Calculated properties

boron substituting for silicon at the (211) twin boundary in C11b MoSi2, Si substitutional site, 1.2 Å off the boundary plane, 1 solute/0.85 nm² by r2SCAN (remark: not checked against measurements) => energy of the segregated solute minus that of the solute on a substitutional site in bulk MoSi2 -0.46 eV
Mg occupying Mo sites at the coincidence-lattice interface of tetragonal MoSi2(110) against Ti-terminated TiN(111), substitutional at the most loosely packed Mo site, 0.71 nm² per solute, 4:9 supercell matching, rotation 0.1°, in-plane strain in TiN of 0.9% and 0.6% by r2SCAN (remark: not checked against measurements; an idealized interface, with no sites tried inside the TiN) => energy of the segregated solute minus that of the solute on a substitutional site in bulk MoSi2 -1.36 eV